DFT results

Q: What does transition-state theory on r2SCAN+rVV10 give for the reaction O-H* + MoO2Cl2 → O-MoO2Cl* + HCl at a full inhibitor layer of pyrrole (bound by pyrrole + OH* → C4H4N* + H2O; 2.7 per nm²), less one molecule per cell, on a-Al$_2$O$_3$ (7.2 OH/nm²) (1.11 nm² surface unit cell, gas-phase pressure of 10 Pa) (remark: not checked against measurements; no saddle was found; one patch of a glass that a learned potential made; the products lie above the transition state; the slab has a lower form; with estimated vibrations)?
A: The log10 of the net rate per site in s⁻¹, ignoring competing reactions (250 °C) is 3.6, the log10 of the net rate per site in s⁻¹, ignoring competing reactions (400 °C) is 3.2 and the log10 of the net rate per site in s⁻¹, ignoring competing reactions (550 °C) is 2.9.

Q: What does transition-state theory on HSE06-D3(BJ)//r2SCAN+rVV10 give for the reaction tBuCOOH → O2CtBu* + H* (by O-H scission, opening one of the surface's Si-O bonds; tBuCOOH = pivalic acid) on model SiOCH: methylated a-SiO$_2$, 2.8 Si-CH$_3$ nm⁻², 1.4 OH nm⁻² (1.45 nm² surface unit cell, gas-phase pressure of 10 Pa) (remark: r2SCAN+rVV10 missed its lab check on sticking probabilities; one patch of a glass that a learned potential made; the product can fall back, so it assumes a further step that takes 1 s; the slab may have a lower form; with estimated vibrations)?
A: The log10 of the net rate per site in s⁻¹, ignoring competing reactions (150 °C) is -5.9, the log10 of the net rate per site in s⁻¹, ignoring competing reactions (250 °C) is -7.3, the log10 of the net rate per site in s⁻¹, ignoring competing reactions (350 °C) is -8.4 and the log10 of the net rate per site in s⁻¹, ignoring competing reactions (450 °C) is -9.2.

Q: What does transition-state theory on optB88-vdW//r2SCAN+rVV10 give for the reaction RuCpEt(CO)2 → Ru(C5H5)Et(CO)* + CO* (RuCpEt(CO)2 = dicarbonyl(cyclopentadienyl)(ethyl)ruthenium) at a full inhibitor layer of acetylacetone (enol) (bound by Hacac → C5H7O2* + ½ H2; 2.5 per nm²), less one molecule per cell, on clean (0001) facet of Ru (1.57 nm² surface unit cell, gas-phase pressure of 10 Pa) (remark: not checked against measurements; from a constrained structure, not a true saddle; the product can fall back, so it assumes a further step that takes 1 s; the top may be a constrained point on the way into the layer; with estimated vibrations)?
A: The log10 of the net rate per site in s⁻¹, ignoring competing reactions (150 °C) is -1.5, the log10 of the net rate per site in s⁻¹, ignoring competing reactions (250 °C) is -4.1 and the log10 of the net rate per site in s⁻¹, ignoring competing reactions (350 °C) is -5.8.

Task: estimate the transition-state theory on HSE06-D3(BJ)//r2SCAN+rVV10 result for the reaction O-[C4H12NSi]* + HfCp2Me2 → O-Hf(C5H5)2Me* + [C4H12NSi]Me (HfCp2Me2 = bis(cyclopentadienyl)dimethylhafnium) at a full inhibitor layer of bis(dimethylamino)dimethylsilane (bound by SiMe2(NMe2)2 + H* → SiC4H12N* + C2H7N; 1.7 per nm²) on a-HfO$_2$ (6.7 OH/nm²) (1.19 nm² surface unit cell, gas-phase pressure of 10 Pa) (remark: not checked against measurements; a higher saddle may lie on the way; from a constrained structure, not a true saddle; one patch of a glass that a learned potential made; with estimated vibrations).
Answer: log10 of the net rate per site in s⁻¹, ignoring competing reactions (150 °C) -36.9, log10 of the net rate per site in s⁻¹, ignoring competing reactions (250 °C) -30.4 and log10 of the net rate per site in s⁻¹, ignoring competing reactions (350 °C) -25.9